Computed values

[GGA-PBEsol] Rb₂Na₂ZrS₃Se in P1: total (electronic + ionic) dielectric constant = 6.2
[MACE-MPA-0 (machine-learned potential)] epsilon1-Cu₃Ge in Pmmn, -1% uniaxial deformation along [001]: lowest q = 0 optical phonon frequency ν_opt (minus sign if imaginary) = 83.93 cm-1
[HSE] Li₄Ag₃AuS₄ in C2/m (remark: doubtful: it includes the strain energy of another functional's geometry): E_mix (ref. LiAgS and LiAuS, both Cmme) = -4.673 meV/atom
[DD-RSH-CAM] LuTaO4 in P2/c, on the lattice of GaTaO4: calculated Eg^dir = 7.116 eV